DFT results

Task: estimate the optB88-vdW result for RbKH2I4 (I222).
Answer: calculated direct gap Eg,dir 3.848 eV